1. amorphous Ga2O3, Ga atom (neighbours O at 1.91, 1.91, 1.91 and 1.92 Å; nearest metal Ga at 2.90 Å; 1.66 Å from the defect) at an O vacancy (charge +1; the missing O was bonded to 3 Ga; nearest metals Ga at 1.7 Å, Ga at 2.0 Å, Ga at 2.3 Å, Ga at 3.3 Å and Ga at 3.3 Å): LAK on r²SCAN geometries (remark: not checked against measurements; a learned potential made the glass; the isotropic part lacks core polarization; this form is never the stable one in HSE06) isotropic ⁶⁹Ga hyperfine coupling 624 MHz, principal ⁶⁹Ga hyperfine value (smallest in size) 586 MHz, principal ⁶⁹Ga hyperfine value (middle in size) 590 MHz, principal ⁶⁹Ga hyperfine value (largest in size) 697 MHz